rhombohedral K7CaY2B15O30 in R32 was studied in r2SCAN, where its energy spacing of the two uppermost valence bands equals 0.02 eV.

Within r2SCAN+rVV10, Cs2Ag2CaBr6 in C2/m is found to have an electron band mass of 0.40 m_e.

tetragonal Y5Cu2Te in I4/mcm was studied in r2SCAN, where its average net Bader charge per Y atom equals 1.31 e, its average net Bader charge per Cu atom equals -2.22 e and its average net Bader charge per Te atom equals -1.85 e.

tetragonal BaMg2InGa in I4mm was studied in r2SCAN (remark: metallic, and in good metals electrons carry most of the heat), where its κe (Wiedemann–Franz, 300 K) equals 40 W m⁻¹ K⁻¹, its bulk modulus divided by modulus of rigidity equals 1.37, its longitudinal speed of sound equals 4.16 km s⁻¹, its S-wave velocity VS equals 2.53 km s⁻¹, its Debye sound velocity vD equals 2.80 km s⁻¹, its T_Debye equals 275 K and its minimum lattice thermal conductivity equals 0.56 W m⁻¹ K⁻¹.